DFT results

According to r²SCAN, substitutional N on the O site in amorphous In-Zn-O (In:Zn = 5:1) (O site with Zn–O = 1.93 Å and In–O = 2.10, 2.14 Å before defect formation) (remark: a learned potential made the glass; not checked against measurements, and a related check on crystals missed; a single hole may be bound too weakly; one site in one model; in a larger cell the conduction band may take its electrons) has a charge-state transition level (0/−) under the CBM of -0.27 eV and a charge-state transition level (0/−) referenced to the VBM of 1.22 eV.

According to HSE06, an O vacancy in amorphous In-Ga-Zn oxide (In:Ga:Zn = 3:2:1) (mean over 3 sites with 1 In + 1 Ga + 1 Zn around the O site) (remark: a learned potential made the glass; not checked against measurements; the RPA puts such levels lower in energy; some of its traps are shallow in r2SCAN, and may ionise in a larger cell) has a charge-state transition level (2+/0) under the CBM of 0.02 eV, a (+2/0) charge transition level below the conduction band minimum, after any downhill hop in each charge state of -0.36 eV and a +2/0 charge transition level below the conduction-band edge, without any site change between charge states of 0.02 eV.

According to HISS, interstitial H in amorphous In-Ga-Zn-O with an In:Ga:Zn atomic ratio of 3:1:1 (168-atom supercell, sample 2) (remark: a learned potential made the glass; not checked against measurements) has an E_CBM − ε(+1/-1) for the lowest-energy site at each q (hydride only at q = -1) of -0.65 eV and an Ec − E(+1/-1), lowest-energy site for each charge state of -0.65 eV.

At the HSE06 level, substitutional N on the O site in amorphous In-Ga-O (In:Ga = 1:2) (on a threefold-coordinated O site with Ga (1.84, 1.88 Å) and In (2.17 Å) neighbors in the pristine host) (remark: a learned potential made the glass; not checked against measurements, and a related check on crystals missed; the RPA puts such levels lower in energy; one site in one model; includes a lasting rearrangement of the glass) shows a charge-state transition level (+/−) under the CBM of 0.85 eV.

At the HSE06 level, an interstitial O2 molecule in amorphous InGaZnO4 of low density (5.24 g/cm³) (at a site beside a void where it rests at charge 0 as a triplet O2 molecule, with O bonded to no metal, and O bonded to no metal) (remark: a learned potential made the glass; not checked against measurements, and a related check on crystals missed; one site in one model) shows a charge-state transition level (0/2−) under the CBM of 0.34 eV, a charge-state transition level (0/−) under the CBM of 0.40 eV and a charge-state transition level (−/2−) under the CBM of 0.27 eV.

At the HSE06 level, interstitial oxygen in amorphous indium zinc oxide (In:Zn = 1:5) (site where the 0 charge state forms a peroxide anion, one O coordinated to three Zn at 1.99, 2.01 and 2.30 Å, the other to two Zn at 1.96 and 2.05 Å) (remark: a learned potential made the glass; not checked against measurements, and a related check on crystals missed; the RPA puts such levels lower in energy; one site in one model) shows a charge-state transition level (0/2−) under the CBM of 0.36 eV.

According to DD-PBE0, an interstitial O2 molecule in amorphous In-Ga-Zn oxide (In:Ga:Zn = 3:1:2) (at a site beside a void where it rests at charge 0 as a triplet O2 molecule, with O bonded to no metal, and O bonded to no metal) (remark: a learned potential made the glass; not checked against measurements, and a related check on crystals missed; one site in one model) has a charge-state transition level (0/−) under the CBM of 0.26 eV.

According to HISS, interstitial hydrogen in amorphous indium gallium oxide (In:Ga = 1:1) (180-atom supercell, sample 8) (remark: a learned potential made the glass; not checked against measurements) has an E_CBM − ε(+1/-1) for the lowest-energy site at each q (hydride only at q = -1) of -0.78 eV and an Ec − E(+1/-1), lowest-energy site for each charge state of -0.70 eV.

At the DD-PBE0 level, interstitial O in amorphous In-Ga-Zn-O with an In:Ga:Zn atomic ratio of 2:1:1 (at a site where it rests at charge 0 as a peroxide ion, with O bonded to In at 2.25 Å, In at 2.30 Å, In at 2.63 Å, and O bonded to In at 2.18 Å, In at 2.29 Å, In at 2.30 Å) (remark: a learned potential made the glass; not checked against measurements, and a related check on crystals missed; one site in one model; includes a lasting rearrangement of the glass) shows a charge-state transition level (0/2−) under the CBM of 1.40 eV and a charge-state transition level (0/2−) referenced to the VBM of 1.71 eV.

According to HSE06, one N atom replacing one O atom in amorphous In-Ga-Zn oxide (In:Ga:Zn atomic ratio 1:4:1) (O site, first coordination shell in the undefected structure: 3 Ga at 1.88, 1.89, 2.00 Å) (remark: a learned potential made the glass; not checked against measurements, and a related check on crystals missed; a single hole may be bound too weakly; one site in one model; may include the glass's own relaxation) has a charge-state transition level (0/−) under the CBM of 1.64 eV and a charge-state transition level (0/−) referenced to the VBM of 1.38 eV.

At the r²SCAN level, the interstitial O2 molecule in Ga2O3 (amorphous) (averaged over void-adjacent sites) (remark: a learned potential made the glass; not checked against measurements, and a related check on crystals missed) shows a charge-state transition level (0/2−) under the CBM of 0.80 eV, a charge-state transition level (0/−) under the CBM of 0.68 eV and a charge-state transition level (−/2−) under the CBM of 0.92 eV.

According to HSE06 (relaxed in HSE06), single hydrogen atom at an oxygen vacancy site in amorphous In-Ga-Zn oxide, cation ratio In:Ga:Zn = 4:2:3 (per-site values, averaged) (remark: a learned potential made the glass; not checked against measurements; the RPA puts such levels lower in energy; leaves out sites that trap nothing, so probably too deep for the whole film; some of its traps are shallow in r2SCAN, and may ionise in a larger cell) has a charge-state transition level (+/−) under the CBM of -0.77 eV and a (+1/-1) charge transition level below the conduction band minimum, after any downhill hop in each charge state of -0.90 eV.

According to r²SCAN, interstitial O in amorphous Ga-Zn oxide (Ga:Zn = 1:2) (at a site where it rests at charge 0 as a peroxide ion, with O bonded to Zn at 1.92 Å, Zn at 2.08 Å, and O bonded to Ga at 1.88 Å, Zn at 2.03 Å) (remark: a learned potential made the glass; not checked against measurements, and a related check on crystals missed; the RPA puts such levels lower in energy; one site in one model; includes a lasting rearrangement of the glass) has a charge-state transition level (0/2−) under the CBM of 1.16 eV.

At the HSE06 (relaxed in HSE06) level, an interstitially incorporated O2 molecule in amorphous gallium-zinc oxide (Ga:Zn molar ratio of 2:1) (at a site next to a void, relaxing in charge state 0 to triplet O2 with one O–Zn bond of 2.34 Å and the other O not bonded to any metal) (remark: a learned potential made the glass; not checked against measurements, and a related check on crystals missed; one site in one model; includes a lasting rearrangement of the glass) shows a charge-state transition level (0/2−) under the CBM of 0.94 eV and a charge-state transition level (0/−) under the CBM of 1.18 eV.

At the DD-PBE0 level, one Cl atom replacing one O atom in amorphous In-Ga-Zn oxide (In:Ga:Zn atomic ratio 5:1:6) (O site, first-shell Zn at 1.91, 1.93, 1.94 and 1.98 Å in the undefected cell) (remark: a learned potential made the glass; not checked against measurements; one site in one model) shows a charge-state transition level (+/−) under the CBM of -0.25 eV.

According to r²SCAN, substitutional Cl on the O site in amorphous In-Zn-O (In:Zn = 2:1) (O site, first-shell In at 2.05, 2.10, 2.20 and 2.34 Å in the undefected cell) (remark: a learned potential made the glass; not checked against measurements; one site in one model; in a larger cell the conduction band may take its electrons; includes a lasting rearrangement of the glass) has a charge-state transition level (+/−) under the CBM of -1.72 eV.

At the r²SCAN level, a defect of charge +2 consisting of holes self-trapped as a peroxide in an amorphous oxide of indium, gallium and zinc in the atomic ratio 1:1:2 (within a few Å of a VBM O site, initial bond lengths: O–Zn 1.82 and 1.91 Å, O–In 2.14 Å) (remark: a learned potential made the glass; not checked against measurements, and a related check on crystals missed; one site in one model; the holes would rather be in the valence band) shows a charge-state transition level (2+/0) under the CBM of 1.58 eV and a charge-state transition level (2+/0) referenced to the VBM of -0.25 eV.

At the r²SCAN level, one F atom replacing one O atom in amorphous In-Ga-Zn oxide (In:Ga:Zn atomic ratio 2:1:2) (per-site values, averaged) (remark: a learned potential made the glass; not checked against measurements; some sites trap no further electrons; some of its traps are shallow in r2SCAN, and may ionise in a larger cell) shows a charge-state transition level (+/−) under the CBM of -1.11 eV.

According to HSE06 (relaxed in HSE06), interstitial O in amorphous In2O3 (mean over sites) (remark: a learned potential made the glass; not checked against measurements, and a related check on crystals missed; the RPA puts such levels lower in energy) has a charge-state transition level (0/2−) under the CBM of 0.50 eV.

At the dielectric-dependent range-separated hybrid r²SCAN level, a freestanding hexagonal BN monolayer with one B atom replaced by O and one H atom adsorbed next to it (remark: the conduction band edge is a weakly bound state; such values missed their lab check) shows a charge-state transition level (−/2−) under the CBM of -0.14 eV.

According to DD-PBE0, interstitial oxygen in amorphous indium gallium oxide (In:Ga = 2:1) (at a site where it rests at charge 0 as a peroxide ion, with O bonded to In at 2.18 Å, In at 2.23 Å, In at 2.26 Å, and O bonded to In at 2.17 Å, In at 2.43 Å, In at 2.56 Å) (remark: a learned potential made the glass; not checked against measurements, and a related check on crystals missed; one site in one model) has a charge-state transition level (0/2−) under the CBM of 1.12 eV and a charge-state transition level (0/2−) referenced to the VBM of 2.23 eV.

According to HSE06 (relaxed in HSE06), interstitial oxygen in amorphous gallium zinc oxide (Ga:Zn = 1:5) (peroxide site, bond lengths at q = 0: O(1)–Ga 1.94 Å, O(1)–Zn 2.05 and 2.23 Å, O(2)–Zn 1.97 and 2.14 Å) (remark: a learned potential made the glass; not checked against measurements, and a related check on crystals missed; the RPA puts such levels lower in energy; one site in one model) has a charge-state transition level (0/2−) under the CBM of 1.13 eV.

According to HSE06 (relaxed in HSE06), Cl on O's site in amorphous In-Ga-Zn oxide (In:Ga:Zn = 1:2:1) (at an O site originally bonded to Ga at 1.95 Å, Ga at 1.98 Å, Zn at 2.03 Å, In at 2.16 Å) (remark: a learned potential made the glass; not checked against measurements; one site in one model) has a charge-state transition level (+/−) under the CBM of -0.48 eV.

According to r²SCAN, interstitial O in amorphous In-Ga-Zn-O with an In:Ga:Zn atomic ratio of 2:1:3 (at a site where it rests at charge 0 as a peroxide ion, with O bonded to In at 2.16 Å, In at 2.25 Å, In at 2.29 Å, and O bonded to Zn at 2.07 Å, Zn at 2.10 Å) (remark: a learned potential made the glass; not checked against measurements, and a related check on crystals missed; a single hole may be bound too weakly; one site in one model; includes a lasting rearrangement of the glass; a lower form of another sort isn't counted) has a charge-state transition level (−/2−) under the CBM of 0.97 eV and a charge-state transition level (−/2−) referenced to the VBM of 0.16 eV.